According to r2SCAN+rVV10, amorphous 56.8SnO<sub>2</sub>–16.7In<sub>2</sub>O<sub>3</sub>–19.8HfO<sub>2</sub>–6.8Ga<sub>2</sub>O<sub>3</sub> (mol%) (remark: a learned potential made the glass) has a harmonic specific heat at 500 K of 0.416 J/(g K) and a harmonic specific heat at 600 K of 0.429 J/(g K).

At the r2SCAN+rVV10 level, a-Si<sub>0.54</sub>Al<sub>0.24</sub>Y<sub>0.22</sub>O<sub>1.64</sub>N<sub>0.086</sub> (remark: a learned potential made the glass) shows a harmonic specific heat at 100 K of 0.232 J/(g K), a harmonic specific heat at 150 K of 0.364 J/(g K), a harmonic specific heat at 200 K of 0.474 J/(g K), a harmonic specific heat at 250 K of 0.563 J/(g K), a harmonic specific heat at 300 K of 0.635 J/(g K) and a harmonic specific heat at 400 K of 0.741 J/(g K).

At the r2SCAN+rVV10 level, amorphous B57Si43 oxide (remark: a learned potential made the glass) shows a harmonic specific heat at 500 K of 1.09 J/(g K) and a harmonic specific heat at 600 K of 1.18 J/(g K).

According to r2SCAN+rVV10, a-Al<sub>0.54</sub>B<sub>0.26</sub>Si<sub>0.2</sub>O<sub>0.64</sub>N<sub>0.64</sub> (remark: a learned potential made the glass) has a harmonic specific heat at 500 K of 1.05 J/(g K) and a harmonic specific heat at 600 K of 1.12 J/(g K).

According to r2SCAN+rVV10, amorphous 57.8HfO<sub>2</sub>–26.6SiO<sub>2</sub>–9.2Lu<sub>2</sub>O<sub>3</sub>–6.4Al<sub>2</sub>O<sub>3</sub> (mol%) (remark: a learned potential made the glass) has a harmonic specific heat at 500 K of 0.394 J/(g K) and a harmonic specific heat at 600 K of 0.411 J/(g K).

At the r2SCAN+rVV10 level, a-Ge<sub>39</sub>Te<sub>32</sub>Se<sub>29</sub> (remark: a learned potential made the glass) shows a harmonic specific heat at 500 K of 0.267 J/(g K) and a harmonic specific heat at 600 K of 0.268 J/(g K).

According to r2SCAN meta-GGA, amorphous Zr<sub>75</sub>Ti<sub>18</sub>Si<sub>7</sub> alloy (remark: a learned potential made the glass; some cells are partly ordered) has a harmonic specific heat at 500 K of 0.310 J/(g K) and a harmonic specific heat at 600 K of 0.312 J/(g K).

At the r2SCAN+rVV10 level, amorphous 25Al<sub>2</sub>O<sub>3</sub>–38.7MgO–36.2SiO<sub>2</sub> (mol%) (remark: a learned potential made the glass) shows a harmonic specific heat at 500 K of 1.02 J/(g K) and a harmonic specific heat at 600 K of 1.08 J/(g K).

According to r2SCAN+rVV10, amorphous 77.3SiO<sub>2</sub>–15.3P<sub>2</sub>O<sub>5</sub>–7.4Y<sub>2</sub>O<sub>3</sub> (mol%) (remark: a learned potential made the glass) has a harmonic specific heat at 100 K of 0.256 J/(g K), a harmonic specific heat at 150 K of 0.391 J/(g K), a harmonic specific heat at 200 K of 0.503 J/(g K), a harmonic specific heat at 250 K of 0.595 J/(g K), a harmonic specific heat at 300 K of 0.672 J/(g K) and a harmonic specific heat at 400 K of 0.789 J/(g K).

At the r2SCAN meta-GGA level, amorphous Ni<sub>60</sub>B<sub>25</sub>Fe<sub>15</sub> alloy (remark: a learned potential made the glass) shows a harmonic specific heat at 500 K of 0.504 J/(g K) and a harmonic specific heat at 600 K of 0.513 J/(g K).

According to r2SCAN+rVV10, amorphous 43.9Nb<sub>2</sub>O<sub>5</sub>–37.4SiO<sub>2</sub>–18.7ZrO<sub>2</sub> (mol%) (remark: a learned potential made the glass; the cells have voids) has a harmonic specific heat at 100 K of 0.209 J/(g K), a harmonic specific heat at 150 K of 0.316 J/(g K), a harmonic specific heat at 200 K of 0.400 J/(g K), a harmonic specific heat at 250 K of 0.466 J/(g K), a harmonic specific heat at 300 K of 0.516 J/(g K) and a harmonic specific heat at 400 K of 0.585 J/(g K).

According to r2SCAN meta-GGA, amorphous Ca<sub>80</sub>Al<sub>20</sub> alloy (remark: a learned potential made the glass) has a harmonic specific heat at 500 K of 0.657 J/(g K) and a harmonic specific heat at 600 K of 0.659 J/(g K).

According to r2SCAN+rVV10, amorphous 57.1ZrO<sub>2</sub>–19Al<sub>2</sub>O<sub>3</sub>–23.8HfO<sub>2</sub> (mol%) (remark: a learned potential made the glass) has a harmonic specific heat at 500 K of 0.529 J/(g K) and a harmonic specific heat at 600 K of 0.550 J/(g K).

According to r2SCAN+rVV10, amorphous Sn60Zn40 oxide (remark: a learned potential made the glass) has a harmonic specific heat at 100 K of 0.177 J/(g K), a harmonic specific heat at 150 K of 0.260 J/(g K), a harmonic specific heat at 200 K of 0.325 J/(g K), a harmonic specific heat at 250 K of 0.372 J/(g K), a harmonic specific heat at 300 K of 0.407 J/(g K) and a harmonic specific heat at 400 K of 0.450 J/(g K).

At the r2SCAN+rVV10 level, a-Ge<sub>40</sub>Ga<sub>25</sub>Se<sub>35</sub> (remark: a learned potential made the glass) shows a harmonic specific heat at 500 K of 0.329 J/(g K) and a harmonic specific heat at 600 K of 0.332 J/(g K).

According to r2SCAN+rVV10, amorphous Si37Te40Se23 (remark: a learned potential made the glass) has a harmonic specific heat at 500 K of 0.301 J/(g K) and a harmonic specific heat at 600 K of 0.305 J/(g K).

According to r2SCAN+rVV10, a-Ga<sub>28</sub>Te<sub>66</sub>Se<sub>6</sub> (remark: a learned potential made the glass) has a harmonic specific heat at 100 K of 0.179 J/(g K), a harmonic specific heat at 150 K of 0.203 J/(g K), a harmonic specific heat at 200 K of 0.214 J/(g K), a harmonic specific heat at 250 K of 0.219 J/(g K), a harmonic specific heat at 300 K of 0.222 J/(g K) and a harmonic specific heat at 400 K of 0.226 J/(g K).

According to r2SCAN+rVV10, a-Hf<sub>0.53</sub>Al<sub>0.47</sub>O<sub>1.284</sub>N<sub>0.321</sub> (remark: a learned potential made the glass) has a harmonic specific heat at 500 K of 0.425 J/(g K) and a harmonic specific heat at 600 K of 0.443 J/(g K).

According to r2SCAN+rVV10, amorphous 71.7ZrO<sub>2</sub>–19.6SrO–8.7Al<sub>2</sub>O<sub>3</sub> (mol%) (remark: a learned potential made the glass) has a harmonic specific heat at 100 K of 0.191 J/(g K), a harmonic specific heat at 150 K of 0.295 J/(g K), a harmonic specific heat at 200 K of 0.376 J/(g K), a harmonic specific heat at 250 K of 0.436 J/(g K), a harmonic specific heat at 300 K of 0.479 J/(g K) and a harmonic specific heat at 400 K of 0.534 J/(g K).

At the r2SCAN+rVV10 level, a-C<sub>56</sub>H<sub>44</sub> (mass density 1.587 g cm⁻³) (remark: a learned potential made the glass) shows a harmonic specific heat at 500 K of 1.76 J/(g K) and a harmonic specific heat at 600 K of 2.02 J/(g K).

At the r2SCAN+rVV10 level, a-Ge<sub>31</sub>Si<sub>22</sub>Te<sub>30</sub>Se<sub>17</sub> (remark: a learned potential made the glass) shows a harmonic specific heat at 100 K of 0.198 J/(g K), a harmonic specific heat at 150 K of 0.240 J/(g K), a harmonic specific heat at 200 K of 0.264 J/(g K), a harmonic specific heat at 250 K of 0.278 J/(g K), a harmonic specific heat at 300 K of 0.287 J/(g K) and a harmonic specific heat at 400 K of 0.296 J/(g K).

According to r2SCAN+rVV10, amorphous Zr58Hf27La15 oxynitride with 28% N (remark: a learned potential made the glass) has a harmonic specific heat at 500 K of 0.408 J/(g K) and a harmonic specific heat at 600 K of 0.421 J/(g K).

At the r2SCAN meta-GGA level, amorphous Co<sub>75</sub>Ti<sub>14</sub>B<sub>11</sub> alloy (remark: a learned potential made the glass) shows a harmonic specific heat at 100 K of 0.236 J/(g K), a harmonic specific heat at 150 K of 0.327 J/(g K), a harmonic specific heat at 200 K of 0.377 J/(g K), a harmonic specific heat at 250 K of 0.407 J/(g K), a harmonic specific heat at 300 K of 0.426 J/(g K) and a harmonic specific heat at 400 K of 0.447 J/(g K).

According to r2SCAN+rVV10, amorphous 64.5In<sub>2</sub>O<sub>3</sub>–17.3Ga<sub>2</sub>O<sub>3</sub>–18.2SiO<sub>2</sub> (mol%) (remark: a learned potential made the glass) has a harmonic specific heat at 500 K of 0.465 J/(g K) and a harmonic specific heat at 600 K of 0.480 J/(g K).

At the r2SCAN+rVV10 level, amorphous 56B<sub>2</sub>O<sub>3</sub>–16.4Al<sub>2</sub>O<sub>3</sub>–17.2SiO<sub>2</sub>–10.3MgO (mol%) (remark: a learned potential made the glass) shows a harmonic specific heat at 500 K of 1.14 J/(g K) and a harmonic specific heat at 600 K of 1.23 J/(g K).

According to r2SCAN+rVV10, amorphous Pb45Nb27Zr20Bi8 oxide (remark: a learned potential made the glass; the cells have voids) has a harmonic specific heat at 100 K of 0.153 J/(g K), a harmonic specific heat at 150 K of 0.207 J/(g K), a harmonic specific heat at 200 K of 0.247 J/(g K), a harmonic specific heat at 250 K of 0.275 J/(g K), a harmonic specific heat at 300 K of 0.296 J/(g K) and a harmonic specific heat at 400 K of 0.322 J/(g K).

At the r2SCAN+rVV10 level, a-C<sub>56</sub>B<sub>44</sub> (mass density 2.501 g cm⁻³) (remark: a learned potential made the glass) shows a harmonic specific heat at 100 K of 0.134 J/(g K), a harmonic specific heat at 150 K of 0.316 J/(g K), a harmonic specific heat at 200 K of 0.524 J/(g K), a harmonic specific heat at 250 K of 0.732 J/(g K), a harmonic specific heat at 300 K of 0.925 J/(g K) and a harmonic specific heat at 400 K of 1.24 J/(g K).

At the r2SCAN+rVV10 level, amorphous 68.2Nb<sub>2</sub>O<sub>5</sub>–18.7La<sub>2</sub>O<sub>3</sub>–13.1SiO<sub>2</sub> (mol%) (remark: a learned potential made the glass) shows a harmonic specific heat at 100 K of 0.196 J/(g K), a harmonic specific heat at 150 K of 0.289 J/(g K), a harmonic specific heat at 200 K of 0.359 J/(g K), a harmonic specific heat at 250 K of 0.412 J/(g K), a harmonic specific heat at 300 K of 0.452 J/(g K) and a harmonic specific heat at 400 K of 0.505 J/(g K).

At the r2SCAN+rVV10 level, amorphous 40.8La<sub>2</sub>O<sub>3</sub>–46.2SiO<sub>2</sub>–13.1Ta<sub>2</sub>O<sub>5</sub> (mol%) (remark: a learned potential made the glass) shows a harmonic specific heat at 100 K of 0.171 J/(g K), a harmonic specific heat at 150 K of 0.243 J/(g K), a harmonic specific heat at 200 K of 0.296 J/(g K), a harmonic specific heat at 250 K of 0.337 J/(g K), a harmonic specific heat at 300 K of 0.367 J/(g K) and a harmonic specific heat at 400 K of 0.409 J/(g K).

According to r2SCAN+rVV10, amorphous Zn73Hf19In8 oxide (remark: a learned potential made the glass) has a harmonic specific heat at 500 K of 0.460 J/(g K) and a harmonic specific heat at 600 K of 0.473 J/(g K).

According to r2SCAN meta-GGA, amorphous Ni<sub>76</sub>Si<sub>12</sub>W<sub>12</sub> alloy (remark: a learned potential made the glass; some cells are partly ordered) has a harmonic specific heat at 100 K of 0.191 J/(g K), a harmonic specific heat at 150 K of 0.257 J/(g K), a harmonic specific heat at 200 K of 0.293 J/(g K), a harmonic specific heat at 250 K of 0.313 J/(g K), a harmonic specific heat at 300 K of 0.325 J/(g K) and a harmonic specific heat at 400 K of 0.338 J/(g K).

At the r2SCAN+rVV10 level, amorphous 56.2In<sub>2</sub>O<sub>3</sub>–43.8ZnO (mol%) (remark: a learned potential made the glass) shows a harmonic specific heat at 500 K of 0.440 J/(g K) and a harmonic specific heat at 600 K of 0.451 J/(g K).